Computed values

Calculations on SrMg$_2$Ir$_4$Si$_4$ [I-42m] with rMS-RPBEl yield a density of states within about 0.4 eV of the Fermi energy of 0.382 states/eV per atom.